Calculated properties

Mg6TiO8 [Fm-3m] was studied in r2SCAN meta-GGA, where its magnetization M equals 0.0 μ_B/atom.
Mg3Ni4Al2 [P-3m1] was studied in r2SCAN meta-GGA (remark: the magnetic order is undecided), where its magnetization M equals 0.0 μ_B/atom.